First-principles data

4H-silicon carbide, P interstitial, 4H polytype, charge +3 | DFT-HSE06 (remark: from a small supercell, whose images affect the defect strongly) | distance from P to C (the 3 nearest C) 1.81 Å | stretching force constant between P and C (the 3 nearest C) 11.1 eV/Å² | distance from P to Si (the 3 nearest Si) 2.33 Å | stretching force constant between P and Si (the 3 nearest Si) 8.7 eV/Å² | distance from P to Si (the 4th to 6th nearest Si) 2.36 Å | stretching force constant between P and Si (the 4th to 6th nearest Si) 9.9 eV/Å²